We ran r2SCAN on PaHTe (P-6m2) and found that its density of states at the Fermi level with spin-orbit coupling is 0.25 per eV per atom. When Hf2ZrFe (Cmcm, #63) is calculated with r2SCAN, the density of states at the Fermi level with spin-orbit coupling is 0.93 per eV per atom and the cohesive energy with SOC is 5.58 eV per atom.